Formula, Case, Theory, "Seebeck coefficient (1e+18 cm⁻³ doping, 900 K) [μV K⁻¹]", "Seebeck coefficient (1e+19 cm⁻³ doping, 900 K) [μV K⁻¹]", "Seebeck coefficient (1e+20 cm⁻³ doping, 900 K) [μV K⁻¹]", "Seebeck coefficient (1e+21 cm⁻³ doping, 900 K) [μV K⁻¹]"
rock-salt ClRb, hole carriers, HSE06 + spin-orbit coupling, 902, 704, 505, 309